{"formula": "monoclinic Ti3O5", "sg": "C2/m, #12", "experimental value": "Ti3O5 (monoclinic, C2/m): cohesive energy = 6.5978 eV per atom (0 K); Ti3O5 (β): density = 4.29 g/cm³", "xc": "r2SCAN+rVV10", "crystal density [g/cm³]": 4.40, "formation energy ΔE_cp relative to the most competing phases [meV per atom]": 30, "E_coh per atom [eV atom⁻¹]": 6.89, "N(E_F) [per eV per atom]": 0.36}
{"formula": "Y2HgO2", "sg": "I4/mmm", "xc": "r2SCAN", "smallest eigenvalue of the plasma frequency tensor [eV]": 1.79, "α_sol (flat surface) [%]": 51, "visible light transmittance of a film 200 nm thick [%]": 0.0, "intermediate-to-maximum principal plasma frequency ratio": 1}
{"formula": "tetragonal LiSr2SbO", "sg": "P4/mmm, #123", "xc": "r2SCAN", "maximum eigenvalue of the hole effective-mass tensor [m_0]": 0.63, "energy separation to the next band at the valence band maximum [eV]": 0.83, "closest approach in energy of the next band to the lowest conduction band in the vicinity of the CBM [eV]": 1.41, "minimum splitting between the top two valence bands near the VBM [eV]": 0.75, "energy separation between the CBM and the opposite-spin conduction band edge [eV]": 0.00, "splitting between the spin-up and spin-down valence band maxima [eV]": 0.00}
{"formula": "orthorhombic LiGaSe2", "sg": "Pna21, #33", "xc": "DD-RSH-CAM with spin-orbit coupling", "calculated lowest direct band-to-band transition energy minus band gap in DD-RSH-CAM [eV]": 0.00}
{"formula": "cubic La3Bi", "sg": "Pm-3m, #221", "xc": "PBEsol", "logarithmic average phonon frequency ω_log [meV]": 7.7, "London penetration depth λ_L in the clean limit [nm]": 58, "clean-limit coherence length [nm]": 70, "superconducting gap variation over the Fermi surface [%]": 20, "product λ⟨ω²⟩ of EPC constant and mean square phonon frequency [meV²]": 69}
{"formula": "rhombohedral DyPaN2", "sg": "R-3m, #166", "xc": "PBEsol", "thermal pressure coefficient at 300 K (PBEsol) [MPa/K]": 3.72, "magnitude of the average linear CTE at 300 K from PBEsol [ppm/K]": 6.3}
{"formula": "rhombohedral NaCl3", "sg": "R-3m, #166", "xc": "r2SCAN", "remark": "without LO-TO splitting", "highest optical phonon frequency at Γ [1/cm]": 285}
{"formula": "rhombohedral YZn2Ga6P8", "sg": "R-3m, #166", "xc": "r2SCAN", "net magnetization [Bohr magnetons per atom]": 0.00}
{"formula": "rhombohedral Re7Tc2", "sg": "R-3m, #166", "xc": "time-dependent LDA", "main EELS peak energy (TDDFT) [eV]": 28.6}
{"formula": "trigonal RaAcPtAu3", "sg": "P3m1, #156", "xc": "r2SCAN", "formation energy from the elements [eV atom⁻¹]": -0.86}
{"formula": "orthorhombic In2Te2S", "sg": "Imm2, #44", "xc": "HSE06", "cell volume per atom [A^3/atom]": 34.5}
{"formula": "orthorhombic Sr2PtAgP2", "sg": "Pmma, #51", "xc": "r2SCAN+rVV10", "cell volume per atom [A^3/atom]": 22.4}